Computed values

Li₃Sc₂NpSe₆ in C2/m, #12
functional: r2SCAN
formation energy: -1.79 eV per atom

TiRu₅Ga₄ in P4/mmm, #123
functional: r2SCAN
formation energy: -0.46 eV per atom

Mn2ZnGa in I4/mmm
functional: r2SCAN
formation energy: -0.16 eV per atom

Na₃EuBr₆ in R3, #146
functional: r2SCAN+rVV10
formation energy: -1.79 eV per atom

MgHf₂S₄ in C2/m, #12
functional: r2SCAN
formation energy: -1.68 eV per atom

La6RuIr in R-3
functional: r2SCAN
formation energy: -0.35 eV per atom

Hf₂CoB₂ in Cmmm, #65
functional: r2SCAN
formation energy: -0.75 eV per atom

Ca₂Pt₄Ga₃Sn in P4̄m2, #115
functional: r2SCAN
formation energy: -0.90 eV per atom

cubic K2SiF6 in Fm-3m
functional: r2SCAN
formation energy: -3.42 eV per atom
observed: formation enthalpy -2956 kJ/mol (298 K)

FePO₄ in P6₃mc, #186
functional: r2SCAN+U
formation energy: -2.14 eV per atom
observed: FePO4 (heterosite, Pnma): formation enthalpy -299.6 kcal/mol, or -2.165 eV/atom

YCuBi₂ in P4/nmm, #129
functional: r2SCAN+rVV10
formation energy: -0.49 eV per atom

KYBeF₆ in P2₁/m, #11
functional: r2SCAN
formation energy: -3.89 eV per atom

Sc5NiAl4 in P4/mmm
functional: r2SCAN
formation energy: -0.47 eV per atom

ordered CaGa₂.₅Al₁.₅ in P4̄m2, #115
functional: r2SCAN
formation energy: -0.34 eV per atom

CoNi in Pmmn
functional: r2SCAN
formation energy: -0.01 eV per atom

RbTiI₃ in P1, #1
functional: r2SCAN+U+rVV10
formation energy: -1.30 eV per atom